Simulation summary

With r²SCAN, we obtain for ScIrGe (space group P4/nmm) an abs(CQ) for Ge of 26.2 MHz and a highest Ge NQR frequency of 4.37 MHz.

Calculations on CaC2 (space group C2/m) with r²SCAN shifted to the HSE06 gap yield a static refractive index n(0) of 1.93, an ion-clamped dielectric constant of 3.74, an index of refraction at 589 nm of 1.99, a long-wavelength Δn of 0.312, a birefringence Δn at 589 nm of 0.357 and an Abbe no. of 23. Measurements on CaC2 (I4/mmm) find a refractive index of 1.75. Measurements on CaC2 (orthorhombic) find a size of the birefringence of 0.05.

Calculations on Li3PoO4H (space group P21/m, no. 11) with r²SCAN+rVV10 yield a calculated minimum direct energy gap of 4.29 eV and a calculated SOC-corrected band gap of 3.60 eV.

Calculations on Ag17Ca2 (space group R-3m, no. 166) with r²SCAN yield a light transmittance τv of a 10 nm layer of 53 %, a hyperbolic bandwidth of 0.00 eV and an average imaginary part of the interband relative permittivity (800–2500 nm) of 31.